Computed values

Calculations on dialuminum triselenide (Al2Se3) [Cc] with r2SCAN+rVV10 and r2SCAN yield a strongest infrared line of 309 cm-1, a strongest infrared line's intensity of 371 km/mol, a total infrared intensity of 1747 km/mol and a highest polar longitudinal frequency of 441 cm-1.

With r²SCAN, we obtain for strontium zinc oxysulfide (SrZnOS) [Cmc2_1] a strongest infrared line of 213 cm-1, a strongest infrared line's intensity of 412 km/mol, a total infrared intensity of 1828 km/mol and a highest polar longitudinal frequency of 604 cm-1.

With r²SCAN, we obtain for La3(BO3)S3 [P-1] a strongest infrared line of 1274 cm-1, a strongest infrared line's intensity of 1880 km/mol, a total infrared intensity of 7992 km/mol and a highest polar longitudinal frequency of 1312 cm-1.

Calculations on orthorhombic perovskite terbium scandate with r²SCAN yield a strongest infrared line of 345 cm-1, a strongest infrared line's intensity of 678 km/mol, a total infrared intensity of 5143 km/mol and a highest polar longitudinal frequency of 693 cm-1.